Calculated properties

Task: estimate the r2SCAN result for Sr₂PdZn in R3m (remark: doubtful).
Answer: average electron speed at the Fermi level 4.737 10⁵ m/s

Q: What does vdW-DF-C09 give for AuSnBi in F4̄3m?
A: The average electron speed at the Fermi level is 7.515 10⁵ m/s.

Task: estimate the r2SCAN result for Mn₃Ir in Pm3̄m (remark: doubtful).
Answer: average electron speed at the Fermi level 2.987 10⁵ m/s

Q: What does BEEF-vdW give for TaB in Cmcm (remark: doubtful)?
A: The average electron speed at the Fermi level is 6.030 10⁵ m/s.

Q: What does r2SCAN give for VTlF2 in R-3m (remark: doubtful)?
A: The average electron speed at the Fermi level is 9.530 10⁵ m/s.

Q: What does HISS give for BaBi₃ in Pm3̄m (remark: doubtful)?
A: The average electron speed at the Fermi level is 8.047 10⁵ m/s.

Q: What does PBEsol give for Sn₃Te in P4/mmm (remark: doubtful)?
A: The average electron speed at the Fermi level is 8.026 10⁵ m/s.

Task: estimate the HSEsol result for BaGa in P6₃/mmc (remark: doubtful).
Answer: average electron speed at the Fermi level 3.834 10⁵ m/s

Q: What does LDA give for Zr₂RuZn in P4/mmm (remark: doubtful)?
A: The average electron speed at the Fermi level is 3.298 10⁵ m/s.

Q: What does PBEsol give for SrPd₂In in R3̄m (remark: doubtful)?
A: The average electron speed at the Fermi level is 6.661 10⁵ m/s.

Q: What does HSE06 give for Sc₂RuCo in P4/mmm (remark: doubtful)?
A: The average electron speed at the Fermi level is 7.711 10⁵ m/s.

Q: What does r2SCAN give for MoAl in Fd-3m (remark: doubtful)?
A: The average electron speed at the Fermi level is 4.580 10⁵ m/s.

Task: estimate the PBEsol result for KPrS2 in R-3m.
Answer: average electron speed at the Fermi level 0.464 10⁵ m/s, spin polarization around the Fermi energy 100 % and maximum atom-resolved spin moment 1.977 μB

Task: estimate the LDA result for BaMg₃ in Fm3̄m (remark: doubtful).
Answer: average electron speed at the Fermi level 3.089 10⁵ m/s

Q: What does GAM give for CoAgAl2 in P-3m1 (remark: doubtful)?
A: The average electron speed at the Fermi level is 4.838 10⁵ m/s.

Task: estimate the PBEsol result for InCrO₂ in R3̄m.
Answer: average electron speed at the Fermi level 2.466 10⁵ m/s, spin polarization around the Fermi energy 64.41 %, Voigt–Reuss–Hill shear modulus 58.08 GPa, VRH-averaged elastic modulus E 152.4 GPa, elastic stiffness coefficient c11 249.0 GPa and elastic stiffness coefficient c12 103.5 GPa

Q: What does BEEF-vdW give for KErTe₂ in R3̄m?
A: The average electron speed at the Fermi level is 0.547 10⁵ m/s, the spin polarization around the Fermi energy is -87.19 % and the maximum atom-resolved spin moment is 2.597 μB.

Task: estimate the PBEsol+D3(BJ)+SOC result for Ba2Ag in P-3m1 (remark: doubtful).
Answer: average electron speed at the Fermi level 3.395 10⁵ m/s

Q: What does PBEsol give for L12 FePd₃ (remark: doubtful)?
A: The average electron speed at the Fermi level is 2.740 10⁵ m/s.

Task: estimate the OFR2 result for InSn₂ in I4/mmm (remark: doubtful).
Answer: average electron speed at the Fermi level 10.72 10⁵ m/s

Q: What does HISS+SOC give for V₂WRh in P4/mmm (remark: doubtful)?
A: The average electron speed at the Fermi level is 2.588 10⁵ m/s.

Task: estimate the LDA result for Nb₃In in P4/mmm (remark: doubtful).
Answer: average electron speed at the Fermi level 3.124 10⁵ m/s

Task: estimate the r2SCAN result for ordered FeGe₀.₅Si₀.₅ in P4/mmm (remark: doubtful).
Answer: average electron speed at the Fermi level 3.713 10⁵ m/s

Q: What does HSE06 give for Mn₂IrN in P6̄m2?
A: The average electron speed at the Fermi level is 3.571 10⁵ m/s.